Relaxed structures from a DFT study of these cases:
- cleavage on the (01-12) plane of Co (P63/mmc)
- the (01-12) surface of Co (P63/mmc); cut between atomic planes 0.97 Å apart

They can include metastable forms, forms that only their symmetry keeps from distorting, and reference structures, such as a clean host or a free molecule. Many lattices were held, and may come from another functional. Learned potentials proposed many of the starting structures, and made any amorphous part.

A slab (22 Co atoms, net moment 35.6 μB), relaxed in PBEsol with the first 6 atoms held:
22
Lattice="2.4573 0 0 0 5.8195 0 0 0 28" pbc="T T F"
Co 0 5.052 12.055
Co 1.229 1.105 13.023
Co 1.229 3.496 13.507
Co 0 5.368 14.474
Co 0 1.94 14.958
Co 1.229 3.812 15.925
Co 0 5.505 6.391
Co 1.229 1.538 7.251
Co 1.229 3.88 7.659
Co 0 5.765 8.677
Co 0 2.349 9.167
Co 1.229 4.215 10.103
Co 1.229 0.798 10.613
Co 0 2.662 11.576
Co 1.229 0.382 16.405
Co 0 2.247 17.368
Co 0 4.65 17.878
Co 1.229 0.696 18.814
Co 1.229 3.099 19.304
Co 0 4.984 20.322
Co 0 1.506 20.73
Co 1.229 3.359 21.59

A slab (22 Co atoms, net moment 36.1 μB), relaxed in PBEsol with the first 6 atoms held:
22
Lattice="2.4573 0 0 0 5.8195 0 0 0 28.9" pbc="T T F"
Co 0 5.052 12.539
Co 1.229 1.105 13.507
Co 1.229 3.496 13.99
Co 0 5.368 14.958
Co 0 1.94 15.442
Co 1.229 3.812 16.409
Co 0 2.973 6.446
Co 1.229 1.471 7.764
Co 1.229 3.935 8.179
Co 0 5.761 9.151
Co 0 2.367 9.616
Co 1.229 4.224 10.626
Co 1.229 0.79 11.08
Co 0 2.662 12.057
Co 1.229 0.383 16.891
Co 0 2.254 17.868
Co 0 4.64 18.323
Co 1.229 0.678 19.332
Co 1.229 3.103 19.797
Co 0 4.929 20.769
Co 0 1.574 21.185
Co 1.229 0.071 22.502

A slab (22 Co atoms, net moment 35.6 μB), relaxed in PBEsol with the first 6 atoms held:
22
Lattice="2.4573 0 0 0 5.8195 0 0 0 27.5" pbc="T T F"
Co 0 2.662 12.055
Co 0 5.053 12.539
Co 1.229 1.106 13.506
Co 1.229 3.497 13.99
Co 0 5.369 14.958
Co 0 1.941 15.442
Co 0.004 3.111 6.356
Co 2.452 5.454 6.79
Co 1.226 1.512 7.665
Co 1.229 3.904 8.198
Co 0 5.784 9.142
Co 2.456 2.337 9.635
Co 1.228 4.229 10.612
Co 1.229 0.796 11.097
Co 1.229 3.807 16.4
Co 1.23 0.374 16.885
Co 0.002 2.265 17.861
Co 0.001 4.638 18.354
Co 1.23 0.699 19.299
Co 1.232 3.09 19.832
Co 0.006 4.968 20.707
Co 2.455 1.492 21.141

A slab (44 Co atoms, net moment 71.6 μB), relaxed in PBEsol with the first 12 atoms held:
44
Lattice="2.4573 0 0 0 11.639 0 0 0 27.5" pbc="T T F"
Co 0 2.661 12.055
Co 0 8.481 12.055
Co 0 5.052 12.539
Co 0 10.872 12.539
Co 1.229 1.105 13.507
Co 1.229 6.925 13.507
Co 1.229 3.496 13.99
Co 1.229 9.315 13.99
Co 0 5.368 14.958
Co 0 11.188 14.958
Co 0 1.94 15.442
Co 0 7.759 15.442
Co 0 3.108 6.357
Co 0 8.927 6.357
Co 0 5.451 6.789
Co 0 11.271 6.789
Co 1.229 1.509 7.666
Co 1.229 7.329 7.666
Co 1.229 3.902 8.198
Co 1.229 9.722 8.198
Co 0 5.783 9.143
Co 0 11.602 9.143
Co 0 2.337 9.636
Co 0 8.156 9.636
Co 1.229 4.227 10.613
Co 1.229 10.047 10.613
Co 1.229 0.794 11.096
Co 1.229 6.613 11.096
Co 1.229 3.807 16.401
Co 1.229 9.627 16.401
Co 1.229 0.374 16.884
Co 1.229 6.193 16.884
Co 0 2.264 17.861
Co 0 8.084 17.861
Co 0 4.638 18.354
Co 0 10.457 18.354
Co 1.229 0.699 19.299
Co 1.229 6.518 19.299
Co 1.229 3.092 19.831
Co 1.229 8.911 19.831
Co 0 4.969 20.708
Co 0 10.789 20.708
Co 0 1.493 21.14
Co 0 7.313 21.14

A slab (44 Co atoms, net moment 71.6 μB), relaxed in PBEsol with the first 10 atoms held:
44
Lattice="2.4573 0 0 0 11.639 0 0 0 28.5" pbc="T T F"
Co 0 5.052 12.539
Co 0 10.872 12.539
Co 1.229 1.105 13.507
Co 1.229 6.925 13.507
Co 1.229 3.496 13.99
Co 1.229 9.315 13.99
Co 0 5.368 14.958
Co 0 11.188 14.958
Co 0 1.94 15.442
Co 0 7.759 15.442
Co 0 3.11 6.357
Co 0 5.443 6.805
Co 0 11.308 6.864
Co 1.229 1.521 7.678
Co 1.229 7.331 7.726
Co 1.229 9.679 8.13
Co 1.229 3.897 8.212
Co 0 5.781 9.148
Co 0 11.567 9.155
Co 0 2.326 9.65
Co 0 8.162 9.633
Co 1.229 4.222 10.616
Co 1.229 10.029 10.583
Co 1.229 0.786 11.095
Co 1.229 6.616 11.098
Co 0 2.658 12.06
Co 0 8.48 12.054
Co 1.229 3.813 16.406
Co 1.229 9.63 16.403
Co 1.229 0.381 16.886
Co 1.229 6.202 16.885
Co 0 2.252 17.849
Co 0 8.087 17.866
Co 0 4.653 18.352
Co 0 10.466 18.361
Co 1.229 0.703 19.292
Co 1.229 6.524 19.303
Co 1.229 3.109 19.783
Co 1.229 8.926 19.836
Co 0 10.802 20.723
Co 0 4.987 20.799
Co 0 7.335 21.141
Co 0 1.506 21.208
Co 1.229 3.36 22.071
